First-principles data

cubic BP, O_P, net charge +1 e by PBEsol => smallest eigenvalue of the on-site force-constant matrix of O 8.3 eV/Å², middle eigenvalue of the on-site force-constant matrix of O 13.8 eV/Å², on-site force constant of O along the stiffest direction 13.8 eV/Å²